DFT results

RPBE ΔSCF on r²SCAN+rVV10 geometries gives a surface Rh atom (bonded to 9 Rh, and to Cl and Si of the adsorbate; 0.1 Å above the adsorbate-free surface's top heavy atom) beside reacted SiH2Cl2 (split into Cl2Si (on Rh) and 2 × H (on Rh)) on clean Rh(111) (θ = 1.01 nm⁻²) (remark: its lab check passed, but had no case like this; other products may be lower) a Rh 3d5/2 core-level binding energy relative to EF (calibrated against one experimental peak) of 306.93 eV and a Rh 3d5/2 core-level shift with respect to the substrate line of -0.29 eV.